r2SCAN+D3(BJ) predicts that cinnabar (HgS) (space group P3221) (+1.5% shear strain between [1-100] and [11-20]) has an average electron effective mass of 0.59 m₀. As measured, unstrained HgS (zinc blende, F-43m) has an electron mass of 0.05 m_e.
WC predicts that rhombohedral InBPAs (space group #160) (on the lattice of GaBPAs) has a mean density of states in a window of roughly ±0.2 eV centred on E_F of 0.248 states/eV per atom and an average Fermi velocity of 4.238 10⁵ m/s.
r2SCAN gives orthorhombic Sc3Pt2Ga (space group #71) (+0.5% biaxial strain in the (010) plane) a first-shell Ga bond distance (max.) of 3.571 angstrom and a (010) out-of-plane strain of -0.550 %.
BLYP predicts that tetragonal Mg2ScPd3 (space group #123) (remark: doubtful: it includes the strain energy of another functional's geometry) has a ΔE_f of -0.86 eV per atom.